PBEsol gives In2AlN2As [P3m1, no. 156] (remark: doubtful) a R(589 nm) of 45.97 %, a refractive index n (λ = 589 nm) of 2.617 and a refractive index n (λ = 193 nm) of 1.376.

r2SCAN gives beta′-TaRu (+0.5% biaxial strain in the (100) plane) a R(589 nm) of 49.58 %, a refractive index n (λ = 589 nm) of 3.949, an extinction coefficient κ (λ = 589 nm) of 2.615, a refractive index n (λ = 193 nm) of 1.440 and an extinction coefficient κ (λ = 193 nm) of 3.296.

r2SCAN gives SrCu3O4 [Pm-3n, no. 223] (on the lattice of CaCu3O4) a R(589 nm) of 22.63 %, a refractive index n (λ = 589 nm) of 1.616, an extinction coefficient κ (λ = 589 nm) of 1.229, a refractive index n (λ = 193 nm) of 1.225 and an extinction coefficient κ (λ = 193 nm) of 1.019.

SOGGA11-X gives KNaLiAg3P2 [R3m, no. 160] (on the lattice of KNaLiAu3P2) (remark: doubtful) a R(589 nm) of 23.22 % and an extinction coefficient κ (λ = 589 nm) of 0.000.